Calculated properties

SCAN run on zincblende AsGa (110) (space group F-43m), 10.2-Å-thick slab finished: E_vac − E_CBM = 4.11 eV; vs measured: electron affinity 4.07 eV (single crystal, (110) face, photoelectric threshold minus gap)
LAK run on alpha-cristobalite GeO2 (space group P41212), (001) surface, 7.3 Å film finished: E_vac − E_CBM = 5.86 eV
LAK run on ordered Ge0.75Si0.25 (11-20) (space group P3m1), 11.9 Å slab, dangling bonds saturated with H finished: E_vac − E_CBM = 3.17 eV
PBEsol run on 2H-Ge (11-20), 12.0 Å slab, dangling bonds saturated with H finished: E_vac − E_CBM = 3.54 eV